First-principles data

When Mg2SnGeO6 (R3) (-0.5% biaxial strain in the (0001) plane) is calculated with PBE, the lattice parameter along the a axis is 5.154 Å, the c lattice constant is 14.06 Å, the D_calc is 5.173 g/cc, the mean nearest-neighbor separation is 1.973 Å, the minimum first-shell coordination distance d_min of Mg is 2.030 Å and the maximum distance from Mg to its first-shell neighbors is 2.234 Å.

We ran r2SCAN on ordered SnSe₀.₄Te₀.₆ (R3̄m) (-2.4% uniaxial strain along [0001]) and found that its lattice parameter along the a axis is 4.444 Å, its c lattice constant is 52.52 Å, its D_calc is 6.290 g/cc, its mean nearest-neighbor separation is 3.092 Å, its minimum first-shell coordination distance d_min of Te is 3.156 Å and its maximum distance from Te to its first-shell neighbors is 3.164 Å.

When ordered In₀.₈₇₅Ga₀.₁₂₅As₀.₁₂₅Sb₀.₈₇₅ (R3m) (-1.2% uniaxial strain along [0001]) is calculated with PBE, the lattice parameter along the a axis is 4.638 Å, the c lattice constant is 89.38 Å, the D_calc is 5.386 g/cc, the mean nearest-neighbor separation is 2.797 Å, the minimum first-shell coordination distance d_min of Ga is 2.692 Å and the maximum distance from Ga to its first-shell neighbors is 2.781 Å.

When ordered Mg₀.₂Zn₀.₈S (R3m) is calculated with r2SCAN, the lattice parameter along the a axis is 3.843 Å, the c lattice constant is 47.24 Å, the D_calc is 3.679 g/cc, the mean nearest-neighbor separation is 2.342 Å, the minimum first-shell coordination distance d_min of Zn is 2.330 Å and the maximum distance from Zn to its first-shell neighbors is 2.350 Å.

When ZnSiPAs (R3m) is calculated with PBE, the lattice parameter along the a axis is 3.903 Å, the c lattice constant is 19.11 Å, the D_calc is 3.939 g/cc, the mean nearest-neighbor separation is 2.353 Å, the minimum first-shell coordination distance d_min of As is 2.308 Å and the maximum distance from As to its first-shell neighbors is 2.378 Å.

We ran PBEsol on ordered Mg₀.₅Zn₀.₅O (R3m) and found that its lattice parameter along the a axis is 3.231 Å, its c lattice constant is 31.52 Å, its D_calc is 4.253 g/cc, its mean nearest-neighbor separation is 1.972 Å, its minimum first-shell coordination distance d_min of Zn is 1.972 Å and its maximum distance from Zn to its first-shell neighbors is 1.982 Å.

We ran PBE on Fe₂Co₄PbSi (R3̄m) and found that its lattice parameter along the a axis is 4.040 Å, its c lattice constant is 21.58 Å, its D_calc is 9.518 g/cc, its mean nearest-neighbor separation is 2.382 Å, its minimum first-shell coordination distance d_min of Si is 2.259 Å and its maximum distance from Si to its first-shell neighbors is 2.443 Å.

When Sb₂Te₃ (R3̄m) is calculated with PBE+D3(BJ), the lattice parameter along the a axis is 4.277 Å, the c lattice constant is 29.77 Å, the D_calc is 6.617 g/cc and the mean nearest-neighbor separation is 3.036 Å. Experiment gives it a = 4.258, c = 30.516 Å (tellurantimony) and a density of 6.44 g/cm³ (tetradymite).